compound; symmetry; method; remark; maximum local spin moment [μ_B]
strontium vanadium oxide Sr2VO3; P-3m1, no. 164; r2SCAN; not the ground state; 2.410